{"formula": "ZrS3", "sg": "P21/m", "xc": "PBE0", "volume per atom [Å³ per atom]": 22.6}
{"formula": "tetragonal barium titanate", "xc": "HSE06+D3", "formation energy per atom [eV atom⁻¹]": -3.35, "expt.": "formation enthalpy = -1659.8 kJ/mol (298 K)"}